* gas-phase ligand-exchange reaction RhCl3 + BH3 → RhHCl2 + BH2Cl: PW6B95-D3(BJ)//ωB97X-D3(BJ) (remark: not checked against measurements; a ground state's spin is unsure; part of the path wasn't followed, so the barrier may be higher) transition-state enthalpy at 298 K (relative to the separated reactants, triplet path) -74.5 kJ/mol
* gas-phase silylation Ir(MeCp)(cod) + SiH4 → Ir(SiH3)(cod) + MeCpH, MeCpH: 1-methylcyclopentadiene, cod: 1,5-cyclooctadiene: r2SCAN-D4//ωB97X-D3(BJ) (remark: not checked against measurements) singlet TS enthalpy at 298 K with respect to the isolated reactants (step 2 of 2) 100.3 kJ/mol
* the gas-phase ligand exchange Mo(CH2CHCH2)Cp(CO)2 + AlH3 → MoHCp(CO)2 + AlH2(CH2CHCH2): r2SCAN-D4//ωB97X-D3(BJ) (remark: not checked against measurements; one step's saddle wasn't found in DFT) singlet TS enthalpy at 298 K with respect to the isolated reactants (step 1 of 2) 46.9 kJ/mol
* gas-phase addition of HCHO to MoO2Br2 to form Mo(HCOO)(OH)Br2: CCSD(T)//ωB97X-D3(BJ) (remark: not checked against measurements; its basis overbinds saddles with such heavy atoms, so the barrier is probably too low) ΔHTS (T = 298 K, triplet, step 1/2, rel. to separated reactants) 249.4 kJ/mol